DFT results

- hydroxylated α-cristobalite SiO₂(101) with 4.9 single silanols per nm², reaction O-GaMe2* + NH3 → O-GaMe(NH2)* + CH4 (co-reactant's ligand exchange; following O-H* + GaMe3 → O-GaMe2* + CH4; the grafted Ga is bonded to one O and one OH of the surface), surface cell area 1.63 nm²: HSE06-D3(BJ)//r²SCAN+rVV10 (remark: r2SCAN+rVV10 missed its lab check on barriers) ΔE‡ (from the adsorbed state) 1.38 eV, transition-state energy relative to the separated reactants 0.32 eV, reverse activation energy from the adsorbed products 0.84 eV